MoHfSi (P31m), Nb replacing Mo, site fraction 1/9 by DFT-r2SCAN -> substitutional energy 0.09 eV
V5Co8 (R-3m) by BEEF-vdW -> total magnetic moment per atom 0.16 Bohr magnetons per atom
Ga2V3, (100)-cut slab, thickness ~10 Å, In replacing the outermost Ga atoms by DFT-PBEsol -> density of states within about 0.2 eV of the Fermi energy 0.839 states/eV per atom
VMoMn4 (F-43m), neutral V-on-Mo antisite, 24-atom cell by WC -> density of states within about 0.4 eV of the Fermi energy 1.462 states/eV per atom
Mo2Sb3 (C2/m), (100) slab, 17.8 Å thick film by r2SCAN+SOC (remark: doubtful: it includes the strain energy of another functional's geometry) -> surface energy 0.59 J/m^2
NbInO3, neutral In vacancy in a sheet, 30-atom host supercell by MS0 (remark: doubtful: differences from other cells or methods may come from unequal k-meshes, smearings or other settings) -> maximum spin magnetic moment on a single atom 0.395 Bohr magnetons
BaIn2Te4 (I422), (100) surface, 12.7 Å film by DFT-HSE06 -> computed VBM–CBM gap 2.04 eV
In2Ag3Au3 (P3m1), neutral In vacancy (next to 3 Ag and 6 In), 32-atom host supercell by r2SCAN+SOC -> density of states within about 0.4 eV of the Fermi energy 0.324 states/eV per atom
FrZnI3 (Cmc21), (010) surface, 22.1 Å film by DFT-r2SCAN -> average nearest-neighbor distance 2.891 Å, film thickness (nucleus to nucleus) 19.26 Å, separation of the closest pair of atoms 2.569 Å
Ru6Pt (C2/m), neutral H interstitial, 35-atom cell, Ru-rich by DFT-PBEsol -> defect formation energy -0.01 eV
GaCu6O8 (I4/mmm), Ni replacing Cu, site fraction 1/12 by r2SCAN+rVV10 -> density of states within about 0.4 eV of the Fermi energy 0.428 states/eV per atom
B3PAsSb (Cm), (010) slab, 5.1 Å thick film by DFT-r2SCAN -> average nearest-neighbor distance 2.001 Å, film thickness (nucleus to nucleus) 4.005 Å, separation of the closest pair of atoms 1.900 Å
Rh2Fe8MoCr (P-4m2) by DFT-r2SCAN (remark: doubtful) -> total magnetic moment per atom 2.03 Bohr magnetons per atom
half-Heusler PtTiGe, Mo replacing Pt, site fraction 1/8 by BLYP (remark: doubtful: the moment doesn't fit the electron count, so bands are partly filled on this k-mesh) -> total spin moment per cell 3.178 Bohr magnetons, maximum spin magnetic moment on a single atom 0.630 Bohr magnetons
SnRhSr (P4/nmm), (100) slab, 13.4 Å thick film by DFT-r2SCAN -> computed VBM–CBM gap 0.00 eV
IrCs3H6 (Fm-3m), (110) slab, 12.7 Å thick film by HISS+SOC -> computed E_g (direct) 2.641 eV
GeSSe (P21/c) by r2SCAN+D3(BJ) -> volume 25.7 Å^3/atom
Al3AgNi2 (P4/mmm) by mBEEF -> density of states within about 0.2 eV of the Fermi energy 0.299 states/eV per atom
Ag7Al (Fm-3m), Sn substituting for Al, 1 in 4 by HISS -> density of states within about 0.4 eV of the Fermi energy 0.192 states/eV per atom
Hg2Cd3Se5 (Imm2), Cl replacing Se (site 1 of 3), dopant: Cl, 10% by DFT-r2SCAN -> unit-cell parameter a 4.380 Å, b-axis lattice constant 21.96 Å, c 6.201 Å, average distance from the dopant site to its 4 nearest neighbors 2.919 Å, atomic volume change ΔΩ/Ω_0 2.420 %
NiRhP (P4/nmm), (100) slab, 6.9 Å thick film by BEEF-vdW -> surface energy 1.70 J/m^2
Ag2Al (P4/nmm), (110) surface, 8.1 Å film by r2SCAN+rVV10 -> surface energy 1.25 J/m^2
AlZnCa4 (P4/mmm), (110) slab, 7.8 Å thick film by DFT-HSE06 -> computed VBM–CBM gap 0.00 eV
Al5CoCr (P4/mmm), neutral Co vacancy, 28-atom host supercell by DFT-PBEsol -> density of states within about 0.4 eV of the Fermi energy 0.473 states/eV per atom, spin polarization near the Fermi level 9.30 %, total spin moment per cell 10.1 Bohr magnetons, maximum spin magnetic moment on a single atom 2.511 Bohr magnetons